Computed values

RPBE on rescaled r2SCAN geometries predicts that cleavage through a sheet of Re on Al sites in the (111) plane of Al in Fm-3m (3.63 Re per nm² or 1 per 4 primitive cells of the plane, neutral cell, cut between atomic planes 2.30 Å apart) (remark: not checked against measurements) has a W$_{sep}$(with Re) − W$_{sep}$(pure) per Re atom for rigid cleavage of 0.88 eV, a critical stress σ$_{c}$ for rigid cleavage, estimated at the r²SCAN peak-stress opening of 14.7 GPa and a relative change in cohesive strength vs. the pure crystal (estimated at the r2SCAN peak-stress separation) of 35.6 %.